Calculated properties

reaction ZrF(OH)3(g) → Zr(OH)3(g) + F(g) / ωB97M-V//ωB97X-D3(BJ) (remark: not checked against measurements) / 0 K bond dissociation energy 6.69 eV
reaction SiBrI(g) → SiI(g) + Br(g) / PBE0-D3(BJ)//ωB97X-D3(BJ) (remark: not checked against measurements) / 0 K bond dissociation energy 3.61 eV
the gas-phase dissociation IrCp(CO)(PF3) → IrCp(PF3) + CO / B2GP-PLYP-D3(BJ)//ωB97X-D3(BJ) (remark: not checked against measurements; a ground state's spin is unsure) / 0 K bond dissociation energy 3.36 eV
reaction Cr(CO)5(g) → Cr(CO)4(g) + CO(g) / B2GP-PLYP-D3(BJ)//ωB97X-D3(BJ) (remark: not checked against measurements) / 0 K bond dissociation energy 1.83 eV